SiMe2(NMe2)2 adsorbed on amorphous SiO2 with 2.1 OSiMe3 and 2.1 OH per nm², molecularly adsorbed at 0.69 per nm² by r2SCAN+rVV10 (remark: one small patch, and a learned potential made the glass; the surface is metastable, as it has a lower form) => Bader charge on the adsorbate (net, positive for electron loss) 0.10 e, vacuum energy level shift on adsorption -0.46 eV
hydroxylated monoclinic ZrO2(-111), with 4.5 bridging OH per nm², MoCl5 adsorbed on a full inhibitor layer of butanethiol (bound by BuSH + OH* → C4H9S* + H2O; 3.0 per nm²), less one molecule per cell,, 1.33 nm² cell, gas at 10 Pa by transition-state theory on rev-vdW-DF2//r2SCAN+rVV10 (remark: not checked against measurements; with estimated vibrations) => log₁₀ of the equilibrium fractional surface coverage of the undissociated molecule at 400 °C, reactions excluded -0.1
cyclo[CH(CH2CH3)CH2CH2CH2CH2] adsorbed on Ru(10-11) by rev-vdW-DF2 (remark: this method missed its lab check) => ΔE_ads (negative for stable adsorption) -0.92 eV, formation energy (reference species: CH4(g), H2(g)) 3.72 eV
MoOCl4 + HI → Mo(OH)Cl4I (addition, gas phase) by ωB97X-D3(BJ) => Hirshfeld charge at the Mo center of the product 0.73 e
pair of neutral Cl and Tc atoms in vacuum, lowest electronic state located, positive if the negative end points away from Tc by scalar-relativistic r2SCAN => μ(R = 0.25 Å) -0.97 D, μ(R = 0.3 Å) -1.23 D, μ(R = 0.35 Å) -1.91 D, μ(R = 0.4 Å) -1.59 D, μ(R = 0.45 Å) -1.51 D, μ(R = 0.5 Å) -1.66 D
SiO2 on the polar faces of Al0.25Ga0.75N, Ga atom (bonded to 1 O at 1.83 Å and 3 N at 1.99 to 2.01 Å; 0.5 Å into the Al0.25Ga0.75N from the interface at the metal face (0001) of Al0.25Ga0.75N) in a stack by HSE06 ΔSCF (remark: atoms' shifts narrowly missed their lab check; one small model of the interface) => Ga 2p core-level shift with respect to the mean binding energy in the Al0.25Ga0.75N interior 0.26 eV
the reaction SiCl2F* → SiCl2* + F* on Si-terminated hexagonal MoSi2(10-11) by rev-vdW-DF2 (remark: this method missed its lab check) => activation barrier relative to the adsorbed reactant 0.05 eV
diamond-cubic Ge (Fd-3m), B on Ge's site next to Sn on Ge's site, at the measured lattice, charge -1, C3v symmetry by DFT-PBEsol => average distance between the defect B and its 3 neighbouring Ge atoms in a supercell of 64 lattice sites sampled at a single k-point 2.115 Å
zinc-blende SiGe (F-43m, #216), Cu incorporated on the Si sublattice, an ordered alloy, charge -2, spin 1/2, about Cs symmetry, nucleus: Ge with 1 Cu at 2.36 Å and 3 Si at 2.38 to 2.41 Å, with the most spin by r2SCAN on HSE06 geometries => ∫(ρ↑ − ρ↓) dV over the atom's Voronoi cell 0.176 electrons
platinum dialuminide (PtAl2) (Fm-3m, #225), (111) slab, outer planes as cut: Al/Pt/Al/Al at depths of 0.0/0.9/1.7/3.4 Å by RPBE//rev-vdW-DF2 (remark: not checked against measurements) => surface energy γ 1.07 J m⁻²
gaseous SbOCl3, name: trichlorooxoantimony by binary-encounter-Bethe (BEB) theory on Hartree-Fock orbitals with an ωB97M-V threshold (remark: not checked against measurements) => peak electron-impact total ionization cross section (TICS) 13.4 Å², electron energy at which the ionization cross section peaks 76 eV
pair of neutral K and Os atoms in vacuum, lowest-energy state found, zero impact parameter, as a function of c.m. collision energy by scalar-relativistic Hartree-Fock (remark: not checked against measurements; lacks spin-orbit coupling, which matters here) => closest-approach distance at 3 eV 2.117 Å, closest-approach distance at 10 eV 1.704 Å, closest-approach distance at 30 eV 1.395 Å, closest-approach distance at 100 eV 1.090 Å
HfGa2 (I4_1/amd, #141), crystal structure from r2SCAN by DFT-HSE06 => product of bulk resistivity and electron mean free path for current along a, with constant mean free path 15.6 ×10⁻¹⁶ Ω m², resistivity–mean free path product for transport along c, constant-λ approximation 30.5 ×10⁻¹⁶ Ω m², ρ_0λ from the directionally averaged conductivity in the constant-mean-free-path approximation 18.6 ×10⁻¹⁶ Ω m²
amorphous InGaZnO4 of low density (4.75 g/cm³), Zn atom (bonded to 4 O; 3.54 Å from the defect) at an O vacancy holding one H (charge +1; as H on metal; the missing O was bonded to 2 In, 1 Ga and 1 Zn; nearest metals Zn at 2.1 Å, Ga at 2.2 Å, In at 2.6 Å, In at 2.7 Å and Ga at 3.3 Å) by DFT-r2SCAN (remark: not checked against measurements; a learned potential made the glass; without the cell's charged background, about 0.2 eV higher per unit of positive charge; with the core hole its sign may differ) => Zn 1s XPS binding energy shift (initial-state approximation) referenced to the mean of all Zn sites in the defect-free film -0.10 eV, initial-state ΔBE(Zn 1s) vs. the same atom without the defect -0.16 eV
interstitial O in amorphous In-Ga-Zn oxide (In:Ga:Zn = 10:1:1), at a site where it rests at charge 0 as a peroxide ion, with O bonded to In at 2.29 Å, In at 2.37 Å, and O bonded to Zn at 2.07 Å, In at 2.18 Å, In at 2.30 Å by HISS (remark: a learned potential made the glass; not checked against measurements, and a related check on crystals missed; one site in one model) => trap depth E_c − E_t (0/-2) 1.09 eV, trap level E_t − E_v (0/-2) 1.89 eV
amorphous Si3N4 surface with 4.3 NH2 nm⁻² and 4.3 NH nm⁻², MoO2Cl2 adsorbed on a full inhibitor layer of pivalic acid (bound by tBuCOOH + NH2* → C5H9O2* + NH3; 3.4 per nm²), less one molecule per cell,, surface cell area 1.16 nm² by transition-state theory on rev-vdW-DF2//r2SCAN+rVV10 (remark: not checked against measurements; one patch of a glass that a learned potential made; the slab has a lower form; with estimated vibrations) => Arrhenius desorption activation energy of the intact molecule at 400 °C 0.81 eV, log10 of the rate coefficient for molecular desorption in s⁻¹ at 250 °C 11.1, log10 of the rate coefficient for molecular desorption in s⁻¹ at 400 °C 12.9
dissociation of adsorbed CHC into adsorbed C2 and H on Mo(321) by RPBE//rev-vdW-DF2 => activation barrier relative to the adsorbed reactant 0.77 eV
the gas-phase dissociation SiCpCl → SiCl + Cp by CCSD(T)//ωB97X-D3(BJ) (remark: not checked against measurements) => BDE at 0 K 3.16 eV
wurtzite AlN with Zn on 8.33% of the cation sites and Zr on 8.33% of the cation sites, (0001) film at 0% biaxial strain, one quasi-random Al40Zn4Zr4N48 cell, single domain by DFT-PBEsol (remark: not checked against measurements) => stress-form piezoelectric constant (e33) 1.87 C/m2, stress-form piezoelectric constant (e31) -0.70 C/m2, stress-form piezoelectric constant (e15) -0.35 C/m2, e31,f piezoelectric coefficient of a substrate-clamped film -1.42 C/m2
CH3NH2* -> CH2NH2* + H* on RhSi(011) with the MnP structure, Si-terminated, in the b < a < c setting by harmonic transition-state theory on rev-vdW-DF2 (remark: this method missed its lab check on barriers) => log₁₀ of the forward rate constant k_f (s⁻¹) at 200 °C -1.9, log₁₀ of the forward rate constant k_f (s⁻¹) at 300 °C 0.5, log₁₀ of the forward rate constant k_f (s⁻¹) at 400 °C 2.2, log10 of the reverse reaction rate per site in s⁻¹ at unit coverages and 300 °C 5.2, log10 of the reactive sticking coefficient at 300 °C -4.2
Si dangling bond (backed by two O and one Si) with P in place of the Si near the interface of SiO2 on Si(110), distance from interface 1 into the amorphous SiO2: 1.4 Å by DFT-r2SCAN (remark: one site in one model; shallow levels aren't counted) => stable defect charge state q from VBM to CBM of Si 0.00 e
FeSi-type ruthenium monosilicide, B at an interstitial site by r2SCAN with HSE06 band edges (remark: a lower state may be missing; this method missed its lab check) => maximum stable charge state 3 e, lowest stable defect charge state 0.00 e
cubic boron arsenide, Cl at an interstitial site, at the lowest point of the migration energy curve by DFT-HSE06 (remark: not checked against measurements) => lowest eigenvalue of the elastic dipole tensor in charge state +1, with the Fermi level at the VBM (positive for lattice expansion) 8.5 eV, middle of the three eigenvalues of the elastic dipole P, charge state q = +1, Fermi level pinned at the VBM, P > 0 for expansion 11.6 eV, most positive principal value of the elastic dipole tensor for charge state +1, Fermi level pinned at the VBM (positive for an expansive defect) 44.1 eV
single Pd atom on suspended monolayer h-BN with a B monovacancy, 4% biaxial tension applied, relaxed adsorption geometry by r2SCAN+rVV10 (remark: this method missed its lab check) => distance from the sheet's mid-plane 0.96 Å